First-principles data

| formula | space group | system | method | mean bond length at the B site for 6-fold coordination [Å] |
|---|---|---|---|---|
| Zr$_{6}$Si$_{2}$BC | Amm2, No. 38 | superlattice, 2/2 stacking | r2SCAN meta-GGA | 2.381 |